crystal & system & theory & remark & result \\
\hline
amorphous SiO2 & one NO molecule, at one cell's bottleneck, in a ring of 9 Si and 9 O atoms, centred 2.25 Å from the nearest atom of the undisturbed glass, closest contact O to O 2.51 Å & transition-state theory on r2SCAN+rVV10 & not checked against measurements; a learned potential made the glass; the search can miss sites where the gas takes an electron or reacts; uncertain by an order of magnitude or more; a real film may be far more permeable & log10 of the permeability in mol/(m s Pa) (that cell's, dilute gas, 25 °C) -27.1; log10 of the permeability in mol/(m s Pa) (that cell's, dilute gas, 200 °C) -22.8; log10 of the permeability in mol/(m s Pa) (that cell's, dilute gas, 400 °C) -20.5; log10 of the permeability in mol/(m s Pa) (that cell's, dilute gas, 900 °C) -18.1 \\
GaAs (F-43m) with Ge on 3.7% of the Ga sites (8.1×10²⁰ cm⁻³) & periodic array of neutral dopants, at the undoped r2SCAN lattice, no spin-orbit coupling & HSE06 on r2SCAN geometries & not checked against measurements & Fermi level above the conduction band edge (undoped host with as many electrons in jellium) 0.777 eV \\
amorphous phase of InGaZnO4 (270 K/ps quench) & O atom (bonded to 2 In and 2 Ga; to 2 In, 1 Ga and 1 Zn without the defect; 3.61 Å from the defect) at interstitial H (charge -1; as H on metal; nearest metals Zn at 1.7 Å, In at 1.8 Å, Zn at 2.9 Å, Ga at 3.2 Å and In at 3.4 Å) & HSE06 on r2SCAN geometries & such values missed their lab check; a learned potential made the glass; usually not the lowest form at this charge; includes a lasting rearrangement of the glass & quadrupole coupling C_Q of ¹⁷O 1.44 MHz \\
bare C54-TiSi2(001) & surface Ti atom (bonded to 6 Si, and to O of the adsorbate; level with the adsorbate-free surface's top heavy atom) beside adsorbed atomic O, coverage 0.64 per nm² & r2SCAN ΔSCF on r2SCAN+rVV10 geometries & its lab check passed, but had no case like this; the thin slab distorts; the surface is metastable, as it has a lower form & core-level Ti 2p3/2 binding-energy shift (relative to the substrate's own line) 0.76 eV; initial-state part of the Ti 2p3/2 shift (relative to the substrate's own line) 0.96 eV; final-state (screening) part of the Ti 2p3/2 shift (relative to the substrate's own line) -0.20 eV \\
product complex of the gas-phase reaction Mo(N(CH3)2)4 + SiH3OH → Mo(N(CH3)2)3(OSiH3) + HN(CH3)2 & singlet; second reactant: a molecular model of a lone silanol, in its smallest model; surface modeled: silica & ωB97X-D3(BJ) & - & H-N distance (bond that the reaction forms) 1.01 Å; H-N Mayer bond order (bond that the reaction forms) 0.95 \\
monoclinic ZrO2(-111), hydroxylated (4.5 bridging OH per nm²) & inhibitor layer of 3-hexyne (bound by hexyne + H* → C6H11*), 1.33 nm² periodic slab model & ωB97M-V//r2SCAN+rVV10 & r2SCAN+rVV10 missed its lab check on layers' densities and losses; sensitive to the site; this layer may not form & reaction energy per added molecule (from 0 to 0.8 per nm²) -1.86 eV; reaction energy per added molecule (from 0.8 to 1.5 per nm²) -1.99 eV; reaction energy per added molecule (from 1.5 to 2.3 per nm²) -1.83 eV; reaction energy per added molecule (from 2.3 to 3 per nm²) -1.90 eV; reaction energy per added molecule (from 3 to 3.8 per nm²) -1.04 eV \\
amorphous In-Ga-Zn oxide (In:Ga:Zn = 1:1:4) & In atom (bonded to 5 O at 2.10 to 2.31 Å), defect-free, quenched sample 3 & r2SCAN with semicore states & such values missed their lab check, which had only other elements; a learned potential made the glass & quadrupole coupling C_Q of ¹¹⁵In -150 MHz \\
I⁻ + SiClBrI dissociation channel of isolated SiClBrI2⁻ & - & ωB97M-V//ωB97X-D3(BJ) & not checked against measurements & dissociation energy at 0 K 1.58 eV \\